Computed values

Formula  System  Method  Smallest-magnitude principal component of the carbon-13 HFC tensor [MHz]  Intermediate-magnitude principal value of the ¹³C hyperfine tensor [MHz]  Largest-magnitude principal component of the carbon-13 HFC tensor [MHz]  Core-polarization contribution to the ¹³C isotropic hyperfine coupling constant [MHz]
zinc blende SiC  substitutional magnesium impurity at the silicon site, 3C polytype, charge -1, spin 1/2, about C3v symmetry, nucleus: C with 3 Si at 1.82 to 1.83 Å and 1 Mg at 2.06 Å, 3.44 Å from the atom with the most spin, mean of 3 alike  HSE06  0.84  0.86  13.3  -4.39
cubic diamond (C)  substitutional lithium atom, charge 0, spin 3/2, about C3v symmetry, nucleus: C with 4 C at 1.48 to 1.55 Å, 1.48 Å from the atom with the most spin, mean of 3 alike  HSE06  -4.27  -6.78  -7.57  0.09